DFT results

wurtzite AlN (space group P63mc), Au on Al's site, charge -1, spin 1/2, about C3v symmetry, nucleus: N with 4 Al at 1.88 to 1.91 Å, 4.78 Å from the atom with the most spin, mean of 3 alike by PBEsol on HSE06 geometries => isotropic ¹⁴N hfcc 2.22 MHz, axial part b of the ¹⁴N hyperfine interaction (A∥ = a_iso + 2b) 0.93 MHz, quadrupolar coupling constant C_Q for nitrogen-14 -0.10 MHz, spin density integrated over the atom's Voronoi cell 0.017 electrons